First-principles data

Task: estimate the r2SCAN result for a Zn atom (bonded to 4 O at 1.95 to 2.07 Å) in amorphous InGaZnO4 quenched at 270 K/ps (defect-free, melt-quenched sample 5) (remark: such values missed their lab check; a learned potential made the glass).
Answer: C_Q (e²qQ/h) of ⁶⁷Zn 20.9 MHz and asymmetry parameter η of the electric field gradient tensor 0.73